Simulation summary

Cd3ZnSe4 [P-43m]; PBEsol (remark: without LO-TO splitting); top zone-centre optical mode 195 cm⁻¹
Li$_2$Se$_2$SnTe$_2$Zn [C2], lattice fixed to that of Li$_2$CdSnSe$_2$Te$_2$; PBEsol (remark: without LO-TO splitting); top zone-centre optical mode 331 cm⁻¹